Simulation summary

Rb<sub>2</sub>KP (Fm-3m) / PET-OMat-S+D3(BJ) (machine-learned potential) / minimum optical phonon frequency ω<sub>min</sub> at the Γ point (imaginary modes negative): 76.57 cm-1